{"compound": "Ba2 F4 Mo1 O3", "space_group": "Cc, No. 9", "method": "r²SCAN", "electron effective mass m* [m0]": 2.60}
{"compound": "Ca5 O15 Ta4", "space_group": "P3̄c1, No. 165", "method": "r²SCAN", "electron effective mass m* [m0]": 1.60}
{"compound": "delta′-SrSiO3", "space_group": "P21/c", "method": "r²SCAN", "electron effective mass m* [m0]": 0.45}
{"compound": "BiGaTe", "space_group": "Cm", "method": "r2SCAN+rVV10", "electron effective mass m* [m0]": 0.23}
{"compound": "La3 Np1 S8 Tl4", "space_group": "R3̄m, No. 166", "method": "r2SCAN+rVV10", "electron effective mass m* [m0]": 1.90}
{"compound": "Ag1 C2 O6 Rb2", "space_group": "C2/m, No. 12", "method": "r²SCAN", "electron effective mass m* [m0]": 0.59}
{"compound": "Ag2 B2 Mn1 O6", "space_group": "R3̄, No. 148", "method": "r2SCAN+U", "electron effective mass m* [m0]": 6.70}
{"compound": "Ba1 Cu1 Er1 Se1 Te2", "space_group": "Cmcm, No. 63", "method": "r2SCAN+rVV10", "electron effective mass m* [m0]": 0.45}
{"compound": "In1 Po2 Tl1", "space_group": "I4/mcm, No. 140", "method": "r2SCAN+rVV10", "electron effective mass m* [m0]": 0.15}
{"compound": "CsTlZn2Cl8", "space_group": "R-3", "method": "r2SCAN+rVV10", "electron effective mass m* [m0]": 1.40}
{"compound": "H2 Hf1 S1", "space_group": "R3m, No. 160", "method": "r²SCAN", "electron effective mass m* [m0]": 0.45}
{"compound": "Cu3 Li2 O14 Se4", "space_group": "C2/c, No. 15", "method": "r²SCAN", "electron effective mass m* [m0]": 30.00}
{"compound": "C₁₆H₁₈N₂O₃", "space_group": "P2₁, No. 4", "method": "r2SCAN+rVV10", "electron effective mass m* [m0]": 2.90}
{"compound": "Bi1 Ca1 O6 Sm1 Sr1", "space_group": "P1̄, No. 2", "method": "r²SCAN", "electron effective mass m* [m0]": 0.64}
{"compound": "CaAsO2I", "space_group": "P21/m", "method": "r²SCAN", "electron effective mass m* [m0]": 0.83}
{"compound": "ZnC₆H₂O₄N₂·2H₂O", "space_group": "P1̄, No. 2", "method": "r2SCAN+rVV10", "electron effective mass m* [m0]": 1.90}